An Au dopant on a Ga site in monoclinic InGaZnO4 in P2/m (Ga and Zn ordered in rows, charge -1, spin 1/2, about Cs symmetry, nucleus: O with 1 Ga at 1.91 Å, 2 Zn at 2.03 Å and 1 Au at 2.14 Å, 2.14 Å from the atom with the most spin) was studied in HSE, where its ¹⁷O A-tensor eigenvalue of smallest magnitude equals -32.7 MHz, its ¹⁷O principal hyperfine coupling constant (middle by magnitude) equals -32.8 MHz, its oxygen-17 hyperfine interaction tensor eigenvalue farthest from zero equals -90.4 MHz and its core-polarization contribution to the ¹⁷O isotropic hyperfine coupling constant equals 15.8 MHz.

a 5-atom Mg cluster on Ru(0001) (lowest form found, unreacted with the surface) was studied in GGA-PBEsol (remark: the same calculation in r2SCAN+rVV10 missed its lab check), where its average adatom–adatom binding energy per atom of the cluster, isolated-adatom reference (positive = attractive) equals -0.13 eV, its adatom detachment energy (one atom, final state an isolated adatom) equals -0.16 eV, its ΔE per atom relative to bulk metal equals -0.75 eV, its average binding energy per atom of the supported cluster, free-atom reference (positive = bound) equals 2.47 eV and its ΔE of fission into supported clusters of size 3 and 2 equals -0.22 eV.

Within r2SCAN on HSE06 geometries, a complex of a Zn dopant on a Sn site and an O vacancy in rutile SnO2 in P42/mnm (charge +1, spin 1/2, about Cs symmetry, nucleus: Zn with 4 O at 1.93 to 2.07 Å, part of the defect, 2.3 Å from the atom with the most spin) (remark: the isotropic part lacks core polarization) is found to have a ⁶⁷Zn Fermi contact parameter a of -5.31 MHz and a ⁶⁷Zn dipolar hyperfine coupling T (A∥ = a_iso + 2T) of 0.21 MHz.

A S dopant on a N site in AlN (charge 0, spin 1/2, about Cs symmetry, nucleus: S with 4 Al at 2.21 to 2.31 Å, part of the defect, 2.31 Å from the atom with the most spin) was studied in DD-PBE0 on HSE06 geometries, where its ³³S NQCC equals 1.56 MHz and its integrated spin magnetization in the atom's Voronoi volume equals 0.001 electrons.

Within LAK on r2SCAN geometries, Zn-substituted InAlP2 (P-4m2, 3.12% of In atoms replaced, dopant density 3.4×10²⁰ cm⁻³) (periodically doped ordered alloy, neutral impurities, r2SCAN cell parameters from before doping, excluding SOC) (remark: not checked against measurements) is found to have a ΔEV on doping (host-core aligned) of 0.052 eV, a retained spectral weight at the valence band maximum (VBM) of 95 %, a proportion of the VBM wavefunction residing on Zn of 2.1 %, a CBM energy of the doped crystal relative to the pristine CBM, after alignment at the host cores of 0.033 eV, a fraction of spectral weight preserved at the conduction band edge of 100 % and a percentage contribution of zinc to the conduction band minimum (CBM) of 0.5 %.

An N atom (in C2H6N; bonded to 2 C, and to Hf of the surface) of the adsorbed product of the step Sn(NMe2)4 → Sn(NMe2)3* + NMe2* on bare, unpassivated (-111) surface of the monoclinic polymorph of HfO2 (surface concentration Γ = 0.76 nm⁻²) was studied in HSE06 ΔSCF on r2SCAN+rVV10 geometries (remark: not checked against measurements; the product may have lower forms), where its ΔBE(N 1s) relative to N bound to 2 C and Sn in TDMASn vapor equals -1.30 eV.

Fe on Ti's site in TiC in Fm-3m (rich limits set by the pure elements or spontaneous vacancies, ignoring other compounds) was studied in r²SCAN (remark: not checked against measurements), where its Fe impurity formation energy in the Ti-rich limit, referenced to bulk Fe equals 2.59 eV and its Fe impurity formation energy in the C-rich limit, referenced to bulk Fe equals 1.79 eV.

polar orthorhombic (Pca21) Hf0.5Zr0.5O2 with Ca on 6.25% of the cation sites and compensating vacancies on 3.12% of the O sites (clamped to the polar phase's (111) plane at +2% biaxial strain, in its own lowest orientation, one quasi-random Hf15Zr15Ca2O62 cell) was studied in r2SCAN+rVV10 (remark: not checked against measurements), where its energy relative to the polar orthorhombic Pca2_1 film equals 0.0 meV per formula unit.

a ferroelectric Pca2_1 Hf0.5Zr0.5O2(001) film sandwiched between Ti-terminated TiN(111) electrodes under short-circuit conditions (8 cation planes thick, ordered alloy, rock-salt TiN strained to fit the film, abrupt single-domain model, polarization counted from cubic fluorite, polarized from bottom to top, with one added H atom between cation planes 4 and 5 from the bottom, one per 79 Å², neutral cell, planes counted from the interface that the polarization points away from) was studied in r2SCAN+rVV10 (remark: not checked against measurements; the film became distorted at an interface), where its shift of the local bands in cation layer 7 caused by the defect, measured from the Fermi energy equals -0.06 eV and its shift of the local bands in cation layer 8 caused by the defect, measured from the Fermi energy equals -0.01 eV.

Within rev-vdW-DF2 with spin-orbit coupling, a bilayer of GaSe-type GaInS2 (S-In-Ga-S from the bottom) on SnS2 in AbC BccB stacking (site letters run upward, cations lowercase and anions uppercase, layers constrained to equal in-plane lattice constants) (remark: not checked against measurements) is found to have a theoretical energy band gap of 1.1 eV.

OH adsorbed on the (211) face of iridium with an existing adlayer of 1.6 acac/nm² (1.82 nm² cell, acac: acetylacetonate) was studied in optB88-vdW//rev-vdW-DF2 (remark: the same calculation in rev-vdW-DF2 missed its lab check on clean surfaces; the layer has a lower arrangement that the search missed; the search may have missed a lower arrangement of the layer), where its formation energy w.r.t. H2O(g) + H2(g) equals -0.63 eV.

a free-standing (111) film of 6 cation layers cut from monoclinic (P21/c) Hf0.5Zr0.5O2 (Hf and Zr in alternate planes, bare, doped with 2 Y for Hf and 1 O vacancy per 49 Å² cell, dopants in the outermost cation layer) was studied in LDA on r2SCAN+rVV10 geometries (remark: not checked against measurements), where its energy of solution of cubic bixbyite Y2O3 with formation of monoclinic HfO2 equals -0.266 eV per Y and its change in vacuum-level discontinuity on dopant incorporation (surface near the dopants minus remote surface) equals -0.33 eV.

Within HSE, Mn on Ga's site next to Zn on Ga's site in wurtzite GaN in P63mc (charge 0, spin 3/2, about Cs symmetry, nucleus: Ga with 4 N at 1.91 to 2.00 Å, 3.2 Å from the atom with the most spin, mean of 2 alike) (remark: the isotropic part lacks core polarization) is found to have a ⁶⁹Ga principal hyperfine coupling constant (smallest in magnitude) of 23.5 MHz, an intermediate-magnitude principal value of the ⁶⁹Ga hyperfine tensor of 23.9 MHz and a ⁶⁹Ga A-tensor eigenvalue of largest magnitude of 28.2 MHz.

A Co dopant on a Ti site in anatase TiO2 in I41/amd (total magnetic moment 1 μB for q = 0 and 2 μB for q = -1, metastable configuration at q = -1) was studied in HISS (remark: the same atoms are lower as another defect; a lower electronic state was found; the host also self-traps holes; such barriers missed their lab check, and real ones can be far lower), where its classical hole-capture energy barrier from the crossing of the configuration-coordinate curves, initial charge -1 equals 0.07 eV and its nonradiative hole capture barrier in the Marcus approximation, charge state -1 before capture equals 0.04 eV.

Within PBEsol on r2SCAN geometries, V migration by the vacancy mechanism in IrSi in Pnma (on Ir's site, paired with a vacancy of Ir, axes b < a < c) (remark: not checked against measurements; an upper bound; activation energies built on it missed their lab check) is found to have a migration energy in the (011) plane of 3.16 eV, an upper bound on the barrier to 3D long-range migration, Em of 3.23 eV and an E_saddle,max (solute hops) − E_min (solute–vacancy pair) of 3.06 eV.

Within r2SCAN with a full core hole, the mean spectrum of 8 random O atoms in amorphous Ga-Zn oxide (Ga:Zn = 2:1) (defect-free, quenched sample 2, 1 eV broadening, energy scale calibrated to ZnO's measured peak) (remark: not checked against measurements; a learned potential made the glass) is found to have an O K-edge XAS cross section at the maximum of the sole peak of 1.10 Mb.

An O atom (neighbours Ga at 1.86 Å (which has 4 O), Ga at 1.90 Å (4 O), Ga at 1.94 Å (3 O); 2.88 Å from the defect) at an O vacancy with one H 2.2 Å away (charge -1; as H on metal; the missing O was bonded to 2 Ga and 1 Zn; the metals nearest to the vacant site are Ga at 1.6 Å, Ga at 1.7 Å, Zn at 2.4 Å, Ga at 3.0 Å and Ga at 3.1 Å) in amorphous Ga-Zn oxide (Ga:Zn = 5:1) was studied in r2SCAN ΔSCF (remark: not checked against measurements; a learned potential made the glass; metals trap two of the electrons; without the cell's charged background, about 0.2 eV higher per unit of positive charge), where its oxygen 1s core-level binding energy minus its mean value in the film without defects equals 0.43 eV.

Within HSE06 on r2SCAN geometries, a Zn atom (bonded to 4 O; 3.86 Å from the defect) at interstitial H (charge -1; as H on metal; nearest metals Ga at 1.6 Å, Zn at 1.8 Å, In at 2.5 Å, Zn at 2.7 Å and Ga at 3.1 Å) in non-crystalline In–Ga–Zn oxide with [In]:[Ga]:[Zn] = 4:1:1 (remark: such values missed their lab check; a learned potential made the glass; usually not the lowest form at this charge; includes a lasting rearrangement of the glass; the sign means little, as η is near 1) is found to have a ⁶⁷Zn quadrupole coupling C_Q (eQV_zz/h) of -25.7 MHz.

Within HSE, V_O near the Al2SiO5/GaN(0001) interface (1.1 Å on the Al2SiO5 side of interface 2 (N-face GaN(000-1)/a-Al2SiO5), 2 Al + 1 Si coordinated site) (remark: one site in one model; shallow levels aren't counted; a lower structure may be missing) is found to have a stable charge state at the VBM of GaN of 2 e and a charge state with the lowest formation energy for EF at the CBM of GaN of 0.00 e.

monoclinic (P21/c) Hf0.5Zr0.5O2 with uncompensated vacancies on 1.56% of the O sites (clamped to the polar phase's (111) plane at -2% biaxial strain, in its own lowest orientation, one quasi-random Hf16Zr16O63 cell) was studied in LDA (remark: not checked against measurements; the monoclinic phase is strongly distorted), where its energy relative to the polar orthorhombic Pca2_1 film equals 23.6 meV per formula unit.

Within r²SCAN, a Ga atom (bonded to 4 O; 2.88 Å from the defect) at interstitial H (charge -1; as H on metal; nearest metals Ga at 1.6 Å, Ga at 1.8 Å, Ga at 2.9 Å, Ga at 3.1 Å and In at 3.2 Å) in amorphous oxide of In and Ga in the atomic ratio 1:2 (remark: not checked against measurements; a learned potential made the glass; usually not the lowest form at this charge; includes a lasting rearrangement of the glass; without the cell's charged background, about 0.2 eV higher per unit of positive charge; with the core hole its sign may differ) is found to have an initial-state Ga 1s core-level binding energy shift relative to the Ga average in the defect-free film of -0.48 eV and a change in the atom's initial-state Ga 1s binding energy on introducing the defect of -0.35 eV.

Within r2SCAN+rVV10, a ferroelectric Pca2_1 ZrO2(001) film sandwiched between Ti-terminated TiN(111) electrodes under short-circuit conditions (8 cation planes thick, rock-salt TiN strained to fit the film, abrupt single-domain model, polarization counted from cubic fluorite, with 1/2 H added for each outermost cation at its top interface) (remark: not checked against measurements; a band edge is near the Fermi level in r2SCAN+rVV10, so carriers may spill into the film; electrons in the film probably pin an interface's barrier; such voltages were far off in lab checks, mostly with the wrong sign) is found to have a (φn^top − φn^bottom)/e at zero displacement field of 0.11 V.

Within r2SCAN+rVV10, a metal-ferroelectric-metal stack of (111)-oriented Pca2_1 HfO2 and Pd(111) electrodes at zero bias (N = 6 cation planes, face-centred cubic Pd strained to the film, sharp interfaces, monodomain, P measured from the cubic fluorite phase, planes counted along P) (remark: not checked against measurements) is found to have a local density of states at the Fermi energy in cation plane 1 of 0.037 per eV per cation, a local density of states at the Fermi energy in cation plane 2 of 0.0023 per eV per cation, a local density of states at the Fermi energy in cation plane 3 of 0.00013 per eV per cation, a local density of states at the Fermi energy in cation plane 4 of 0.00014 per eV per cation, a local density of states at the Fermi energy in cation plane 5 of 0.0027 per eV per cation and a local density of states at the Fermi energy in cation plane 6 of 0.039 per eV per cation.

A Si atom (bonded to H and 3 Cl, and to O of the surface) of intact adsorbed SiHCl3 on bare, unpassivated (-111) surface of the monoclinic polymorph of ZrO2 (surface concentration Γ = 0.75 nm⁻²) was studied in PBEsol ΔSCF on r2SCAN+rVV10 geometries (remark: not checked against measurements; at best metastable, as a reacted form is lower), where its Si 2p3/2 core-level binding energy shift ΔEB referenced to Si coordinated by H and 3 Cl in the free SiHCl3 molecule equals -1.57 eV.